Simulation summary

CrMnCoSi (F$\bar{4}$3m, No. 216) by r2SCAN → d$_{NN}$(Cr–Co) 2.44 Å, d$_{NN}$(Cr–Mn) 2.44 Å, d$_{NN}$(Mn–Si) 2.44 Å
Li3Ag2SnBr8 (R3m) by r2SCAN+rVV10 → d$_{NN}$(Sn–Br) 2.58 Å, d$_{NN}$(Li–Br) 2.61 Å, d$_{NN}$(Ag–Br) 2.66 Å
SrAgAl2Si (Imm2) by r2SCAN → d$_{NN}$(Al–Si) 2.51 Å, d$_{NN}$(Ag–Al) 2.62 Å, d$_{NN}$(Sr–Si) 3.30 Å
YScCu$_{2}$Ga$_{2}$ (P$\bar{3}$m1, No. 164) by r2SCAN → d$_{NN}$(Cu–Ga) 2.46 Å, d$_{NN}$(Sc–Cu) 2.83 Å, d$_{NN}$(Y–Ga) 3.13 Å
KMnScS$_{3}$ (Cmcm, No. 63) by r2SCAN → d$_{NN}$(Mn–S) 2.32 Å, d$_{NN}$(Sc–S) 2.62 Å, d$_{NN}$(K–S) 3.21 Å
AgNiTe (F$\bar{4}$3m, No. 216) by r2SCAN → d$_{NN}$(Ag–Ni) 2.64 Å, d$_{NN}$(Ni–Te) 2.64 Å
Y$_{4}$SnN$_{3}$ (P6$_{3}$/mmc, No. 194) by r2SCAN → d$_{NN}$(Y–N) 2.36 Å, d$_{NN}$(Y–Sn) 3.24 Å
SrNiIn$_{4}$ (Cmcm, No. 63) by r2SCAN → d$_{NN}$(Ni–In) 2.55 Å, first-neighbor distance r(In–In) 2.92 Å, d$_{NN}$(Sr–In) 3.36 Å